Calculated properties

PBE gives a Zn substitutional on Ga (ZnGa) (site 1 of 2) in ordered In0.5Ga0.5As (space group Amm2, #38) (1 in 8) a lattice parameter a of 4.190 angstrom, a b of 16.87 angstrom, a unit cell dimension c of 11.97 angstrom, an average nearest-neighbor distance at the 4-coordinate dopant site of 2.486 angstrom and a per-atom volume change ΔV/V0 of -0.425 %.
PBEsol gives an I substitutional on S (IS) in ordered GeS0.5Te0.5 (space group Cm, #8) (under -2% of biaxial strain in the (100) plane ({0001} on the underlying hexagonal axes), 25% I) a lattice parameter a of 7.955 angstrom, a b of 3.902 angstrom, a unit cell dimension c of 6.664 angstrom, an average nearest-neighbor distance at the 3-coordinate dopant site of 2.995 angstrom and a per-atom volume change ΔV/V0 of 10.11 %.